{"formula": "zircon gadolinium orthovanadate", "case": "+1% uniaxial strain along [110]", "xc": "DFT (r2SCAN)", "net moment [μB/atom]": 1.17}
{"formula": "rhombohedral Al1 Rh1 Sr2", "sg": "R3m", "xc": "DFT (r2SCAN)", "bulk modulus [GPa]": 28}
{"formula": "FeTi2Te4", "sg": "C2/m", "case": "on the lattice of FeCr2Te4", "xc": "DFT-PBEsol", "mean distance to the nearest neighbour [Å]": 2.616, "mean distance from the Ti site to its 7 nearest neighbours [Å]": 2.737}
{"formula": "hexagonal Ag3 Au3 La2 Sr1", "sg": "P-62m", "xc": "DFT (r2SCAN)", "density of states within about 0.2 eV of the Fermi level [states/eV per atom]": 0.650}